r²SCAN+rVV10//rev-vdW-DF2 predicts that IrCl3(ads) on Zn-precovered Ir(111) with an Zn areal density of 15.5 × 10^14 cm⁻² (1.03 nm² surface supercell) (remark: the same calculation in rev-vdW-DF2 missed its lab check on clean surfaces; it may split as it lands) has an adsorption energy, with more negative values meaning stronger binding of -4.14 eV and a weakening of adsorption relative to the clean surface (positive if weaker) of 0.85 eV.

RPBE//rev-vdW-DF2 gives HfCpCl3 adsorbed on Hf/N-terminated HfN(100) (remark: the same calculation in rev-vdW-DF2 missed its lab check) an adsorption energy, with more negative values meaning stronger binding of -1.44 eV and a formation energy taking Hf(s), CH4(g), HCl(g) and H2(g) as the reference states of -0.18 eV.

rev-vdW-DF2 predicts that Ni(dmap)2 adsorbed on Al/Ni-terminated NiAl(110) precovered with 1.8 CH3CH(CH2)CH3 per nm² (1.64 nm² cell, dmap: 1-dimethylamino-2-propoxide) (remark: this method missed its lab check on clean surfaces) has an adsorption energy, with more negative values meaning stronger binding of -2.13 eV and a weakening of adsorption relative to the clean surface (positive if weaker) of -0.10 eV.

ωB97M-V//r²SCAN+rVV10 gives Ta(NtBu)(NEt2)3 adsorbed on hydroxylated bixbyite In2O3(111), with 3.4 bridging OH per nm² (adsorbed without dissociation, 0.56/nm²) (remark: not checked against measurements) an Ead (negative values indicate attraction to the surface) of -1.60 eV.

r²SCAN+rVV10//rev-vdW-DF2 gives single Cl atom on the (110) facet of CoAl terminated by both Al and Co, precovered with 7.7 Cl per square nanometre (0.91 nm² surface supercell) (remark: the same calculation in rev-vdW-DF2 missed its lab check on clean surfaces; the slab's lower magnetic state isn't used) an adsorption energy, with more negative values meaning stronger binding of -3.18 eV and a weakening of adsorption relative to the clean surface (positive if weaker) of 0.81 eV.

RPBE//rev-vdW-DF2 gives NH3 adsorbed on Ru(0001) with a precoverage of 5.9 C2H5 nm⁻² (1.02 nm² surface supercell) (remark: the same calculation in rev-vdW-DF2 missed its lab check on clean surfaces) an adsorption energy, with more negative values meaning stronger binding of 0.19 eV and a weakening of adsorption relative to the clean surface (positive if weaker) of 0.84 eV.

ωB97M-V//r²SCAN+rVV10 predicts that HNMe2 adsorbed on Si(100)-(2×1), with one Br on each dimer atom (coverage 0.85 per nm², intact) (remark: not checked against measurements) has an Ead (negative values indicate attraction to the surface) of -0.33 eV.

optB88-vdW//rev-vdW-DF2 gives SiH3N(CH3)2* on Si-terminated C54-TiSi2(111) precovered by Cl* at 10.3 nm⁻² (1.36 nm² surface supercell) (remark: the same calculation in rev-vdW-DF2 missed its lab check on clean surfaces; the surface itself rearranges; the layer rearranges into a lower form than its reference; it may split as it lands; the layer has a lower arrangement that the search missed; may include a further rebuilding of the surface) an adsorption energy, with more negative values meaning stronger binding of -0.62 eV.

RPBE//rev-vdW-DF2 gives MoCp2Cl2 adsorbed on Mo(110) precovered with 3.4 C2H5 per nm² (1.75 nm² cell) (remark: the same calculation in rev-vdW-DF2 missed its lab check on clean surfaces; an adsorbed state may be short-lived; it may split as it lands) an adsorption energy, with more negative values meaning stronger binding of 0.07 eV and a weakening of adsorption relative to the clean surface (positive if weaker) of 1.00 eV.

optB88-vdW//rev-vdW-DF2 predicts that Al(EtCp) adsorbed on Al-terminated Ni2Al3(10-11) (remark: the same calculation in rev-vdW-DF2 missed its lab check) has an adsorption energy, with more negative values meaning stronger binding of -1.90 eV and a formation energy referenced to solid Al and gas-phase CH4 and H2 of 5.82 eV.

rev-vdW-DF2 predicts that atomic F adsorbate on Si-terminated tetragonal WSi2(112) with a preadsorbed F density of 16.9 per nm² (1.24 nm² surface supercell) (remark: this method missed its lab check on clean surfaces; the surface itself rearranges; the layer rearranges into a lower form than its reference; the layer has a lower arrangement that the search missed; may include a further rebuilding of the surface) has an adsorption energy, with more negative values meaning stronger binding of -4.53 eV and a weakening of adsorption relative to the clean surface (positive if weaker) of 1.13 eV.

rev-vdW-DF2//r²SCAN+rVV10 gives SiMe3Cl adsorbed on GaAs(110), with one OH on each top Ga and one H on each top As (adsorbed without dissociation, 0.74/nm²) (remark: not checked against measurements; the surface is metastable, as it has a lower form; at best metastable, as a reacted form is lower in r2SCAN+rVV10) an Ead (negative values indicate attraction to the surface) of -0.45 eV.

RPBE//rev-vdW-DF2 gives SiH3CH3* on Mo3Si(110) (Si-terminated) with 11.1 C per nm² pre-adsorbed (1.35 nm² surface supercell) (remark: the same calculation in rev-vdW-DF2 missed its lab check on clean surfaces; the surface itself rearranges; the layer rearranges into a lower form than its reference; an adsorbed state may be short-lived; it may split as it lands; the layer has a lower arrangement that the search missed; may include a further rebuilding of the surface) an adsorption energy, with more negative values meaning stronger binding of 0.15 eV.

rev-vdW-DF2//r²SCAN+rVV10 predicts that CF2 on GaN(0001) with 0.75 F per top Ga atom (adsorbed without dissociation, 0.95/nm²) (remark: not checked against measurements; the slab has an unscreened polarization field; a bond of the surface opens) has an Ead (negative values indicate attraction to the surface) of -1.65 eV.

ωB97M-V//r²SCAN+rVV10 gives RuCp2 adsorbed on hydroxylated MgO(111), with 13.1 bridging OH per nm² (adsorbed without dissociation, 1.09/nm²) (remark: not checked against measurements) an Ead (negative values indicate attraction to the surface) of -0.68 eV.

optB88-vdW//rev-vdW-DF2 gives Si2H6 adsorbed on Ni/Si-terminated NiSi(111) precovered with 1.9 dmap per nm² (1.54 nm² cell, dmap: 1-dimethylamino-2-propoxide) (remark: the same calculation in rev-vdW-DF2 missed its lab check on clean surfaces; an adsorbed state may be short-lived; the layer has a lower arrangement that the search missed) an adsorption energy, with more negative values meaning stronger binding of -0.40 eV.

ωB97M-V//r²SCAN+rVV10 predicts that EtSH adsorbed on bare amorphous Al2O3 (adsorbed without dissociation, 0.90/nm²) (remark: not checked against measurements; one small patch, and a learned potential made the glass; at best metastable, as a reacted form is lower in r2SCAN+rVV10) has an Ead (negative values indicate attraction to the surface) of -1.17 eV.

RPBE//rev-vdW-DF2 gives SiH4 adsorbed on Ru/Si-terminated CsCl-type RuSi(110) precovered with 3.1 PF3 per nm² (0.97 nm² cell) (remark: the same calculation in rev-vdW-DF2 missed its lab check on clean surfaces) an adsorption energy, with more negative values meaning stronger binding of -0.44 eV.

RPBE//rev-vdW-DF2 predicts that the Al(CH3)3/IrAl(110) adsorption system (Al/Ir-terminated, 2.9 PF3/nm² preadsorbed) (1.02 nm² surface supercell) (remark: the same calculation in rev-vdW-DF2 missed its lab check on clean surfaces; a bond is so stretched that an adsorbate may be little more than its pieces; an adsorbed state may be short-lived) has an adsorption energy, with more negative values meaning stronger binding of 0.19 eV and a weakening of adsorption relative to the clean surface (positive if weaker) of 0.96 eV.

r²SCAN+rVV10//rev-vdW-DF2 predicts that the AlCl3/RhAl(110) adsorption system (Al/Rh-terminated, precovered with 15.8 Rh atoms nm⁻²) (1.01 nm² surface supercell) (remark: the same calculation in rev-vdW-DF2 missed its lab check on clean surfaces; an adsorbed state may be short-lived) has an adsorption energy, with more negative values meaning stronger binding of -2.88 eV.

ωB97M-V//r²SCAN+rVV10 gives GaMe3 adsorbed on bare tetragonal SrTiO3(001), SrO-ended (adsorbed without dissociation, 0.83/nm²) (remark: not checked against measurements; the real surface's reconstruction is left out) an Ead (negative values indicate attraction to the surface) of -2.35 eV.

r²SCAN+rVV10 gives NF3 adsorbed on the W(110)(2×1)-O surface with O in threefold hollows at 1/2 ML (adsorbed without dissociation, 0.88/nm²) (remark: not checked against measurements; at best metastable, as a reacted form is lower in r2SCAN+rVV10) an Ead (negative values indicate attraction to the surface) of -0.29 eV.

HSE06-D3//r²SCAN+rVV10 gives methanol on the bare NiO(100) surface (adsorbed without dissociation, 0.73/nm²) (remark: not checked against measurements; no Hubbard U) an Ead (negative values indicate attraction to the surface) of -0.73 eV.

r²SCAN+rVV10//rev-vdW-DF2 predicts that Rh(hfac)(CO)2 adsorbed on Rh(111) precovered with 5.7 CO per nm² (1.57 nm² cell, hfac: hexafluoroacetylacetonate) (remark: the same calculation in rev-vdW-DF2 missed its lab check on clean surfaces; the slab's lower magnetic state isn't used) has an adsorption energy, with more negative values meaning stronger binding of -3.52 eV and a weakening of adsorption relative to the clean surface (positive if weaker) of 0.74 eV.

rev-vdW-DF2//r²SCAN+rVV10 predicts that EtSH adsorbed on fluorinated monoclinic ZrO2(001), with 7.5 bridging F per nm² (coverage 0.93 per nm², intact) (remark: not checked against measurements) has an Ead (negative values indicate attraction to the surface) of -0.99 eV.

rev-vdW-DF2 predicts that BDMADMS on bare Cu(100) (adsorbed without dissociation, 0.99/nm²) (remark: the same calculation in r2SCAN+rVV10 missed its lab check) has an Ead (negative values indicate attraction to the surface) of -1.01 eV.

RPBE-D3//r²SCAN+rVV10 predicts that GaMe3 adsorbed on bare rutile GeO2(110) (adsorbed without dissociation, 0.93/nm²) (remark: not checked against measurements; depends on the slab's thickness; at best metastable, as a reacted form is lower in r2SCAN+rVV10) has an Ead (negative values indicate attraction to the surface) of -0.67 eV.

RPBE//rev-vdW-DF2 gives TiI4* on Al3Ti(110) (Al-terminated) with 17.9 Ti per nm² pre-adsorbed (1.4 nm² surface supercell) (remark: the same calculation in rev-vdW-DF2 missed its lab check on clean surfaces; the program warned about an electronic state; it may split as it lands) an adsorption energy, with more negative values meaning stronger binding of -5.01 eV and a weakening of adsorption relative to the clean surface (positive if weaker) of -3.96 eV.

RPBE-D3//r²SCAN+rVV10 gives RuCp2 adsorbed on graphite(0001) (adsorbed without dissociation, 0.77/nm²) (remark: not checked against measurements) an Ead (negative values indicate attraction to the surface) of -0.54 eV.

RPBE-D3//r²SCAN+rVV10 predicts that SiHMe3 adsorbed on bare bixbyite Y2O3(111) (adsorbed without dissociation, 0.52/nm²) (remark: not checked against measurements; at best metastable, as a reacted form is lower in r2SCAN+rVV10) has an Ead (negative values indicate attraction to the surface) of -0.82 eV.

RPBE//rev-vdW-DF2 gives atomic iodine adsorbed on the Si-terminated (111) surface of NiSi2 with 1.7 preadsorbed PF3 per nm² (1.15 nm² surface supercell) (remark: the same calculation in rev-vdW-DF2 missed its lab check on clean surfaces; an adsorbed state may be short-lived) an adsorption energy, with more negative values meaning stronger binding of -2.18 eV and a weakening of adsorption relative to the clean surface (positive if weaker) of -0.11 eV.

optB88-vdW//rev-vdW-DF2 gives NH3 on Al/Cu-terminated θ-CuAl2(101) (remark: the same calculation in rev-vdW-DF2 missed its lab check) an adsorption energy, with more negative values meaning stronger binding of -0.84 eV.